We ran LAK on orthorhombic potassium barium bismuth oxide KBa$_{2}$BiO$_{5}$ (Immm, orthorhombic) ((010) in-plane biaxial strain of -1%) (remark: doubtful) and found that its hole eff. mass (directional harmonic avg.) is 1.900 m0.
We ran N12 on CAsF₅N₂OSe₂ (P2₁/c) (constrained to the CAsF₅N₂OS₂ lattice) (remark: doubtful) and found that its hole eff. mass (directional harmonic avg.) is 6.458 m0.
When monoclinic In$_{2}$Ga$_{3}$P$_{4}$Sb (Cm, monoclinic) (ε = +2.4% along [010], all other strain components zero) is calculated with DFT (PBEsol), the hole eff. mass (directional harmonic avg.) is 0.115 m0, the energy difference ΔE with respect to the unstrained lattice is 4.953 meV atom⁻¹ and the stress along the uniaxial loading direction (positive for tension) is 2.852 GPa.
When orthorhombic scandium lithium silver selenide Sc$_{2}$LiAgSe$_{4}$ (Ima2, orthorhombic) is calculated with r2SCAN meta-GGA, the hole eff. mass (directional harmonic avg.) is 0.592 m0.
We ran r2SCAN meta-GGA on monoclinic Pb$_{4}$CdS$_{2}$Te$_{3}$ (Cm, monoclinic) (at 4 GPa) and found that its hole eff. mass (directional harmonic avg.) is 0.186 m0.
We ran BEEF-vdW on monoclinic C$_{3}$H$_{9}$Br$_{2}$IS (C2/c, monoclinic) (remark: doubtful) and found that its hole eff. mass (directional harmonic avg.) is 4.075 m0.
When monoclinic scandium indium nitride Sc$_{3}$InN$_{4}$ (C2/c, monoclinic) ((001) in-plane biaxial strain of +1.5%) is calculated with r2SCAN meta-GGA, the hole eff. mass (directional harmonic avg.) is 0.551 m0, the energy difference ΔE with respect to the unstrained lattice is 7.199 meV atom⁻¹ and the average of the two in-plane principal stresses (tension taken as positive) is 6.707 GPa.
We ran r2SCAN meta-GGA on 15R-zinc monosulfide ((0001) biaxial strain, ε$_{∥}$ = +4.5%, ε$_{⊥}$ = 0) and found that its hole eff. mass (directional harmonic avg.) is 0.435 m0, its energy difference ΔE with respect to the unstrained lattice is 41.56 meV atom⁻¹ and its average of the two in-plane principal stresses (tension taken as positive) is 6.973 GPa. In the lab, unstrained ZnS (wurtzite, P63mc) shows a hole mass of 0.6 m_e.
When monoclinic Ge$_{2}$H$_{2}$Cl$_{4}$ (P2$_{1}$/c, monoclinic) is calculated with EV93 (remark: doubtful), the hole eff. mass (directional harmonic avg.) is 9.324 m0.
When triclinic CH$_{8}$N$_{4}$O$_{4}$S (P$\bar{1}$, triclinic) (at 0.5 GPa) is calculated with HSE06+D3(BJ) (remark: doubtful), the hole eff. mass (directional harmonic avg.) is 4.427 m0.
When chalcopyrite-type CuPN$_{2}$ ((100) in-plane biaxial strain of +1.6%) is calculated with TASK (remark: doubtful), the hole eff. mass (directional harmonic avg.) is 2.266 m0.
We ran r2SCAN meta-GGA on rhombohedral lead zinc selenide PbZn$_{3}$Se$_{4}$ (R3m, rhombohedral) and found that its hole eff. mass (directional harmonic avg.) is 0.516 m0.
When orthorhombic rubidium mercury scandium telluride RbHg$_{2}$ScTe$_{4}$ (I222, orthorhombic) is calculated with r2SCAN meta-GGA, the hole eff. mass (directional harmonic avg.) is 1.620 m0, the Voigt–Reuss–Hill shear modulus is 6.39 GPa, the Young's modulus (Voigt–Reuss–Hill average) is 16.35 GPa, the ν (Hill average) is 0.279 and the longitudinal wave speed c$_{L}$ in a polycrystal is 1.965 km/s.
When CaO2 (Pa-3) is calculated with DFT (PBEsol), the hole eff. mass (directional harmonic avg.) is 1.823 m0.
When Na2NiCrF7 (Imma) (-1.5% biaxial strain in the (001) plane) is calculated with DFT (PBEsol) (remark: doubtful), the hole eff. mass (directional harmonic avg.) is 6.119 m0.
When tetragonal CsRb$_{2}$AsO$_{4}$ (I$\bar{4}$2m, tetragonal) is calculated with r2SCAN meta-GGA (remark: doubtful), the hole eff. mass (directional harmonic avg.) is 4.123 m0.
When monoclinic magnesium aluminum zinc sulfide Mg$_{2}$Al$_{2}$ZnS$_{6}$ (C2/m, monoclinic) is calculated with SCAN, the hole eff. mass (directional harmonic avg.) is 0.740 m0.
We ran r2SCAN meta-GGA on HgZnTe2 (Pm) and found that its hole eff. mass (directional harmonic avg.) is 0.131 m0.
When orthorhombic tungstia (Pbcn, orthorhombic) (at 12 GPa) is calculated with r2SCAN+SOC (remark: doubtful: the result may have an error that comes from the set-up or the analysis), the hole eff. mass (directional harmonic avg.) is 3.959 m0.
We ran v2-sregTM on CuInC4N4 (P-43m) (remark: doubtful) and found that its hole eff. mass (directional harmonic avg.) is 7.103 m0.
We ran DFT (PBEsol) on monoclinic aluminum gallium tantalum oxide AlGaTa$_{2}$O$_{8}$ (Cm, monoclinic) (remark: doubtful: two programs disagree under PBEsol) and found that its hole eff. mass (directional harmonic avg.) is 2.982 m0.
When high-temperature hexagonal barium aluminum oxide ((0001) in-plane biaxial strain of +1.2%) is calculated with mBJ (remark: doubtful), the hole eff. mass (directional harmonic avg.) is 3.506 m0.
We ran r2SCAN+D3(BJ) on tetragonal tin hydride SnH$_{8}$ (I$\bar{4}$m2, tetragonal) (at 1 GPa) (remark: doubtful) and found that its hole eff. mass (directional harmonic avg.) is 1.595 m0.
We ran HSE06+D3 on triclinic C$_{5}$H$_{9}$NO$_{6}$S (P$\bar{1}$, triclinic) (ε = +3% along [001], all other strain components zero) (remark: doubtful) and found that its hole eff. mass (directional harmonic avg.) is 8.071 m0.
We ran DFT (PBEsol) on monoclinic lead zinc selenide Pb$_{5}$ZnSe$_{6}$ (C2/m, monoclinic) (+3% strain applied along the [001] axis) (remark: doubtful: the gap is so narrow that the bands may be inverted) and found that its hole eff. mass (directional harmonic avg.) is 0.163 m0.
When tetragonal sodium zinc arsenate (I$\bar{4}$, tetragonal) is calculated with r2SCAN meta-GGA (remark: doubtful), the hole eff. mass (directional harmonic avg.) is 2.930 m0.
When tetragonal KLaZrSnO$_{6}$ (I$\bar{4}$, tetragonal) ((110) in-plane biaxial strain of +1%) is calculated with r2SCAN meta-GGA, the hole eff. mass (directional harmonic avg.) is 1.729 m0, the energy difference ΔE with respect to the unstrained lattice is 2.788 meV atom⁻¹ and the average of the two in-plane principal stresses (tension taken as positive) is 3.362 GPa.
When cubic NaTaO3 (Pm-3m) is calculated with HSE06 hybrid DFT (remark: doubtful), the hole eff. mass (directional harmonic avg.) is 1.539 m0.
We ran DFT-LDA on rhombohedral silver gallium disulfide (R3m, rhombohedral) (lattice fixed to that of AgAlS$_{2}$) and found that its hole eff. mass (directional harmonic avg.) is 0.554 m0.
When rhombohedral barium thallium niobium oxide Ba$_{2}$TlNbO$_{6}$ (R$\bar{3}$, rhombohedral) (+1.6% strain applied along the [0001] axis) is calculated with DFT (PBEsol) (remark: doubtful), the hole eff. mass (directional harmonic avg.) is 0.764 m0.
When monoclinic C$_{6}$H$_{2}$Cl$_{2}$O$_{4}$ (P2$_{1}$/c, monoclinic) (at 6 GPa) is calculated with TASK, the hole eff. mass (directional harmonic avg.) is 2.115 m0.
We ran WC on BaCdNH (P63mc) and found that its hole eff. mass (directional harmonic avg.) is 1.128 m0 and its optical transition energy (median) is 3.984 eV.